First-principles data

Fe₂PtPd (space group P4/mmm) by DFT-PBE => density of states within about 0.2 eV of the Fermi level 0.663 states/eV per atom, mean Fermi velocity 4.579 10⁵ m/s, spin polarisation near the Fermi level -50.55 %, shear modulus (Hill average) 85.48 GPa, Young's modulus (Hill average) 222.1 GPa, elastic constant C11 344.1 GPa
CoCuSi2 (space group Pmn21) by DFT-PBE => density of states within about 0.2 eV of the Fermi level 0.395 states/eV per atom
NiSb₂ (010) (space group Pnnm), 12.7 Å slab by DFT-r2SCAN => density of states within about 0.2 eV of the Fermi level 0.514 states/eV per atom
Rh by DFT-r2SCAN => density of states within about 0.2 eV of the Fermi level 1.279 states/eV per atom, mean Fermi velocity 6.238 10⁵ m/s
L10 NiFe (space group P4/mmm), (110) surface, 10.5 Å film by DFT-r2SCAN => density of states within about 0.2 eV of the Fermi level 0.740 states/eV per atom, spin polarisation near the Fermi level -66.75 %, largest spin moment on one atom 3.133 μB
Hg2PBr (space group R3m), sheet, 3 layers by PBE+D3(BJ) => density of states within about 0.2 eV of the Fermi level 0.123 states/eV per atom
MoPt2-type VNi₂ (100), 3.8 Å slab by DFT-PBE => density of states within about 0.2 eV of the Fermi level 1.565 states/eV per atom
HfMoN2 (space group P-6m2) by DFT (LDA) => density of states within about 0.2 eV of the Fermi level 0.446 states/eV per atom, mean Fermi velocity 4.564 10⁵ m/s